DFT results

| Crystal | Case | Theory | Remark | Result |
|---|---|---|---|---|
| amorphous SiO2/largely crystalline HfO2 with a mixed oxide layer of 75% Sm and 25% Al | - | r²SCAN | a learned potential made the glass | ΔVth -0.410 V; increase in stack thickness 2.589 Å; energy per cation relative to the crystalline oxide -0.105 eV |
| ZrIr2 on an O-terminated diamond(111) substrate | - | r²SCAN | - | interfacial energy per unit area (γ_int) -2.95 J m⁻² |
| IrSi on an AlGaN2(10-10) substrate | - | r²SCAN | - | interfacial energy per unit area (γ_int) 1.79 J m⁻² |
| tetragonal BaO2(110)/hexagonal BN(0001) heterostructure | - | r²SCAN+rVV10 with HSE06 band edges | - | hole barrier from BaO2 into BN 1.97 eV; electron barrier from BN into BaO2 0.31 eV |
| Fm-3m ScAs(100) on F-43m ZnSe(110) | - | r²SCAN+rVV10 with HSE06 band edges | this method failed a lab check: a barrier's change between two metals on one substrate | Ec − EF at the interface 1.18 eV; EF − Ev at the interface 1.16 eV |
| P-1 In4Sn3O12(01-1) on P-3m1 ZrS2(0001) | - | r²SCAN+rVV10 with HSE06 band edges | - | hole barrier from In4Sn3O12 into ZrS2 -1.16 eV; electron barrier from ZrS2 into In4Sn3O12 -0.06 eV |
| a-La0.8Ga0.2O1.5 on a GaN substrate | - | dielectric-dependent PBE0 | a learned potential made the glass | calculated band gap of the dielectric 5.170 eV |
| Pt3Ir on top of a-HfSiO4 | - | r²SCAN | a learned potential made the glass | vacuum work function of the separated metal slab 5.335 eV; unrelaxed interfacial separation energy per unit area 0.686 J m⁻² |
| cubic NiAl(110) contact to orthorhombic Au2O3(110) | - | r²SCAN+rVV10 with HSE06 band edges | this method failed a lab check: a barrier's change between two metals on one substrate | Ec − EF at the interface 1.00 eV; EF − Ev at the interface 1.50 eV |
| cubic LaSe(100) grown on α-Cr2O3(10-11) | - | r²SCAN+rVV10 | - | minimum atom–atom distance between film and substrate 2.13 Å; interface dipole Δ -2.23 eV |
| Ca on an AlP(001) substrate | - | r²SCAN | - | interfacial energy per unit area (γ_int) -1.77 J m⁻² |
| F as an interstitial at the interface of NiGe(101) on Ge(111) | 1.79×10¹⁴ per cm² | HSE | another sort of site lies lower; a coarse k-mesh; an idealized interface; the same calculation in r2SCAN failed its lab check | dopant-induced shift of the electron Schottky barrier 0.17 eV |
| Na0.5K0.5TaO3/BaTiO3 grown on AgSbO3(001) | - | a dielectric-dependent hybrid + SOC | - | hole barrier from Na0.5K0.5TaO3 into BaTiO3 -0.480 eV; calculated band gap Eg of Na0.5K0.5TaO3 4.013 eV; calculated band gap Eg of BaTiO3 3.203 eV |
| B2 HoRh(111) grown on hexagonal WS2(0001) | - | r²SCAN+rVV10 | this method failed a lab check: work of separation | work of separation (WoS) 1.24 J m⁻² |
| Pd(001)/Y2Si2O7(110) (thortveitite type) interface | - | r²SCAN+rVV10 | - | interfacial distance 2.02 Å |
| PtGa2 on a β-Ga2O3(100) substrate | - | r²SCAN with HSE06 band edges | this method failed its lab check | Ec − EF at the interface 0.68 eV; EF − Ev at the interface 3.50 eV |